a-SiO2 (4.1 OH/nm²), trimethylaluminium adsorbed on a full inhibitor layer of bis(dimethylamino)dimethylsilane (bound by SiMe2(NMe2)2 + H* → SiC4H12N* + C2H7N; 2.1 per nm²), 1.45 nm² cell / r2SCAN+rVV10 (remark: one patch of a glass that a learned potential made; the slab has a lower form) / shortest distance from the molecule's Al to an inhibitor's N 2.09 Å / height of the precursor's Al above the undisturbed layer's top heavy atom 1.8 Å / net Bader charge of the adsorbed molecule 0.00 e